DFT results

| compound | case | theory | remark | out-of-plane polar displacement of cations relative to anions in cation layer 2 [Å] | out-of-plane polar displacement of cations relative to anions in cation layer 3 [Å] | out-of-plane polar displacement of cations relative to anions in cation layer 4 [Å] | out-of-plane polar displacement of cations relative to anions in cation layer 5 [Å] | out-of-plane polar displacement of cations relative to anions in cation layer 6 [Å] | out-of-plane polar displacement of cations relative to anions in cation layer 7 [Å] |
|---|---|---|---|---|---|---|---|---|---|
| shorted HfO2 FeCAP (Pca21 phase, (001) orientation) with CoAl(110) on both sides | 8 cation planes thick, CsCl-type CoAl strained to fit the film, abrupt single-domain model, polarization counted from cubic fluorite, planes counted from the interface that the polarization points away from | r²SCAN+rVV10 | not checked against measurements; the electrode is strained by up to 7.3% | 0.33 | 0.33 | 0.33 | 0.34 | 0.35 | 0.36 |